When La4N2O3 (Pnnm) is calculated with GGA-PBE, the harmonic mean of the directional hole effective masses is 1.782 m_e.
We ran r²SCAN on BaB2S4 (Cc) (remark: doubtful) and found that its harmonic mean of the directional hole effective masses is 1.437 m_e.